Computed values

When Ba₄SbBr₅(110) surface (C2/m) (slab thickness = 9.5 Å) is calculated with HSE, the calculated Eg (direct) is 2.304 eV.

When a substitutional Sn impurity at the Ti site (Sn_Ti) (site 1 of 2) in hafnium titanium vanadium nitride (HfTi₂VN₄) (P4mm) (sublattice concentration 1/8) is calculated with r²SCAN (remark: doubtful: the cells may be in different spin or electronic states, so their differences needn't come from the stated change), the cell parameter a is 3.087 angstrom, the lattice parameter c is 8.630 angstrom and the atomic volume change ΔΩ/Ω0 is 3.341 %.

When the Ti-W-Mn compound TiWMn₄ (F-43m) is calculated with r2SCAN+SOC, the density of states N(E) averaged over approximately EF ± 0.4 eV is 1.312 states/eV per atom.

When a substitutional Hf impurity at the Cu site (Hf_Cu) (site 1 of 2) in kesterite-type copper zinc germanium sulfide (sublattice concentration 1/10) is calculated with MACE-MPA-0 (machine-learned potential) (remark: doubtful), the ΔE_sub is -0.48 eV.

When tantalum cobalt iridium germanide (Ta₂CoIrGe₂) (Cmm2) is calculated with GGA-PBEsol (remark: doubtful: the average over energy may be far from the value at the Fermi level itself, and can even change the other way), the density of states N(E) averaged over approximately EF ± 0.4 eV is 0.499 states/eV per atom.

We ran GGA-PBEsol on zirconium nickel germanide (ZrNiGe) (P6₃mc) and found that its single-crystal elastic constant C33 is 233.0 GPa, its single-crystal elastic constant C44 is 105.7 GPa, its Poisson's ratio νH in the Hill approximation is 0.257, its longitudinal wave velocity of the polycrystalline aggregate is 5.912 km s⁻¹, its transverse elastic wave velocity in the polycrystal is 3.379 km s⁻¹ and its θD from elastic constants is 448.1 K.

We ran HSE on a film with its surfaces parallel to the (010) planes of silver aluminum fluoride (Ag₂AlF₅) (≈14-Å-thick layer, indices in the ordered crystal's lattice basis) and found that its calculated band-gap energy is 2.80 eV.

When a substitutional Te impurity at the S site (Te_S) (site 2 of 3) in tantalum palladium sulfide (Ta₂PdS₆) (C2/m) (sublattice concentration 1/18) is calculated with r²SCAN (remark: doubtful: it includes the strain energy of another functional's geometry), the ΔE_sub is 1.06 eV.

When the (110) facet of rubidium actinium osmium oxide (Rb₂AcOsO₆) (Fm-3m) (slab thickness = 6.1 Å) is calculated with GGA-PBEsol, the electron work function is 3.08 eV.

We ran HSE06+D3(BJ) on palladium niobium selenide (PdNb₂Se₆) (C2/m) and found that its calculated band-gap energy is 0.00 eV.

When ZrTiNi2Ge2 (R3m) is calculated with GGA-PBEsol, the single-crystal elastic constant C13 is 95.29 GPa, the single-crystal elastic constant C33 is 274.8 GPa, the single-crystal elastic constant C44 is 83.93 GPa, the Poisson's ratio νH in the Hill approximation is 0.263, the longitudinal wave velocity of the polycrystalline aggregate is 6.161 km s⁻¹ and the transverse elastic wave velocity in the polycrystal is 3.493 km s⁻¹.

When BaIr2 (P4332) is calculated with LAK, the density of states N(E) averaged over approximately EF ± 0.4 eV is 0.581 states/eV per atom.

When S substituting for Se in a sheet of BiSeBr (1 in 12) is calculated with HISS, the calculated widest gap in the density of states around EF is 2.482 eV and the calculated energy gap between occupied and unoccupied states is 2.482 eV.

When the (100) surface of ScPd7Ge2 (I4/mmm) (8.0 Å film) is calculated with GGA-PBEsol, the density of states N(E) averaged over approximately EF ± 0.2 eV is 0.397 states/eV per atom.

We ran GGA-PBEsol on L12 TiCo₃ and found that its density of states N(E) averaged over approximately EF ± 0.4 eV is 1.366 states/eV per atom, its spin polarization near the Fermi level is -14.10 % and its max. atomic spin moment ms is 0.269 μ_B.

When the Ti-Nb-W-Ru compound TiNbWRu (Pmmm) is calculated with GGA-PBEsol, the density of states N(E) averaged over approximately EF ± 0.4 eV is 0.611 states/eV per atom.

When ordered Zn₀.₇₅Cd₀.₂₅Se₀.₁₂₅Te₀.₈₇₅ (Pmm2) is calculated with GGA-PBEsol, the E_f is -0.39 eV per atom.

We ran vdW-DF-cx on the (110) surface of TiVRuSn (F-43m) (4.4 Å film) and found that its calculated band-gap energy is 0.00 eV.

When HfPo (P6₃/mmc) is calculated with r²SCAN, the calculated band-gap energy is 0.00 eV.

We ran GGA-PBEsol on Al substituting for Ga in ZrAuGa2 (P4/mmm) (1 in 16) and found that its density of states N(E) averaged over approximately EF ± 0.4 eV is 0.383 states/eV per atom.

When titanium niobium germanide (TiNb₂Ge) (Cmcm) is calculated with r²SCAN, the ρ_calc is 7.624 g/cc, the mean nearest-neighbour (NN) spacing is 2.732 angstrom, the cell parameter a is 6.031 angstrom, the lattice parameter b is 9.426 angstrom, the lattice parameter c is 4.694 angstrom and the mean bond length at the Ti site for 11-fold coordination is 2.888 angstrom.

We ran r²SCAN on the neutral Ba vacancy (V_Ba) (11-fold site) in Ba-Ag compound Ba₂Ag (P31m) (periodic cell with 27 atoms) and found that its density of states N(E) averaged over approximately EF ± 0.4 eV is 1.022 states/eV per atom.

When Mg4Rh3Cu (I4/mmm) is calculated with SevenNet-0 (machine-learned potential), the bulk modulus is 108 GPa.

When barium silver gallium germanide (BaAg₂GaGe) (P4/nmm) is calculated with HSE, the calculated band-gap energy is 0.00 eV.

We ran HSEsol+SOC on Ta₃TiC₂Sn₂ (P3m1) and found that its density of states N(E) averaged over approximately EF ± 0.2 eV is 0.339 states/eV per atom.

When the Sc-Co-Au-Cu compound Sc₈Co₃Au₃Cu₂ (I4/mmm) is calculated with PET-OMat-S (machine-learned potential), the V/N is 17.6 Å³ per atom.

When the (110) facet of Ti-W-Co compound Ti₅WCo₄ (P4/mmm) (slab thickness = 6.4 Å) is calculated with HSE, the density of states N(E) averaged over approximately EF ± 0.2 eV is 0.564 states/eV per atom.

We ran r2SCAN+D3(BJ) on the (11-20) facet of zirconium zinc indium carbide (Zr₄ZnInC₂) (P-6m2) (slab thickness = 5.0 Å) and found that its surface formation energy is 2.22 J m-2.

We ran HSE on HoTlSe2 (R-3m) and found that its max. atomic spin moment ms is 4.006 μ_B.

We ran r²SCAN on a substitutional Ga impurity at the Zn site (Ga_Zn) in beryllium zinc selenide (BeZn₃Se₄) (P-43m) (sublattice concentration 1/12) and found that its cell parameter a is 5.567 angstrom, its average of the 4 shortest interatomic distances from the doping site is 2.580 angstrom and its atomic volume change ΔΩ/Ω0 is 1.488 %.

When a substitutional Pt impurity at the Ni site (Pt_Ni) in W-Ni compound WNi₃ (Pm-3n) (16.7% Pt doping) is calculated with GGA-PBEsol, the density of states N(E) averaged over approximately EF ± 0.4 eV is 0.399 states/eV per atom.

We ran r²SCAN on Ba₂IrCuS₅O (Cm) and found that its calculated band-gap energy is 0.00 eV.